Simulation summary

monoclinic CsCr<sub>3</sub>Te<sub>5</sub> (#12) by r²SCAN+rVV10 => D(E<sub>F</sub>) with spin-orbit interaction 0.21 per eV per atom
Sr2Au7Ge (P-4m2) by r2SCAN meta-GGA => D(E<sub>F</sub>) with spin-orbit interaction 0.33 per eV per atom
orthorhombic MgAu<sub>8</sub>In<sub>2</sub> (#71) by r2SCAN meta-GGA => D(E<sub>F</sub>) with spin-orbit interaction 0.32 per eV per atom
orthorhombic V<sub>2</sub>Pd<sub>2</sub>Pt (#65) by r2SCAN meta-GGA => D(E<sub>F</sub>) with spin-orbit interaction 0.80 per eV per atom
Mg4TaPt5 (P4/mmm) by r2SCAN meta-GGA => D(E<sub>F</sub>) with spin-orbit interaction 0.34 per eV per atom, atomization energy per atom with SOC 4.83 eV per atom
hexagonal Gd<sub>3</sub>RhAu<sub>2</sub>In<sub>3</sub> (#189) by r2SCAN meta-GGA => D(E<sub>F</sub>) with spin-orbit interaction 0.56 per eV per atom
TlPb2Cl6 (P42/mnm) by r²SCAN+rVV10 => D(E<sub>F</sub>) with spin-orbit interaction 0.25 per eV per atom
VPd6Tl (P4/mmm) by r2SCAN meta-GGA => D(E<sub>F</sub>) with spin-orbit interaction 0.56 per eV per atom
Hf2IrPt5 (Pbam) by r2SCAN meta-GGA => D(E<sub>F</sub>) with spin-orbit interaction 0.43 per eV per atom, atomization energy per atom with SOC 6.59 eV per atom
rhombohedral Y<sub>2</sub>Rh<sub>3</sub>Au (#166) by r2SCAN meta-GGA => D(E<sub>F</sub>) with spin-orbit interaction 0.75 per eV per atom
monoclinic Ba<sub>3</sub>Ag<sub>2</sub>Au<sub>4</sub> (#12) by r2SCAN meta-GGA => D(E<sub>F</sub>) with spin-orbit interaction 0.33 per eV per atom
hexagonal Zr<sub>5</sub>Ir<sub>3</sub> (#193) by r2SCAN meta-GGA => D(E<sub>F</sub>) with spin-orbit interaction 0.86 per eV per atom, atomization energy per atom with SOC 6.70 eV per atom
hexagonal ZrCuSn (#194) by r2SCAN meta-GGA => D(E<sub>F</sub>) with spin-orbit interaction 0.33 per eV per atom
Sr3TiIrO7 (I4mm) by r2SCAN meta-GGA => D(E<sub>F</sub>) with spin-orbit interaction 0.19 per eV per atom
orthorhombic Mg<sub>5</sub>Rh<sub>6</sub>Te (#65) by r2SCAN meta-GGA => D(E<sub>F</sub>) with spin-orbit interaction 0.24 per eV per atom
tetragonal Hf<sub>2</sub>Zn<sub>2</sub>In (#127) by r2SCAN meta-GGA => D(E<sub>F</sub>) with spin-orbit interaction 0.46 per eV per atom